{"formula": "parallel-plate capacitor of wurtzite-type Al0.67Sc0.33N(0001) with both Pt(111) plates grounded", "case": "8 cation planes thick, ordered alloy with zigzag chains of the rarer cation, fcc Pt strained to fit the film, single domain, with 1/3 O added for each outermost cation at its top interface, polarized toward the top interface, at the interface that the polarization points toward", "xc": "r²SCAN+rVV10", "remark": "not checked against measurements; an interface reacted", "areal number density of film Sc to electrode Pt contacts [per nm²]": 10.9, "minimum distance between Sc in the film and Pt in the electrode [Å]": 2.82, "average Sc–Pt contact length (Sc in the film, Pt in the electrode) [Å]": 2.88}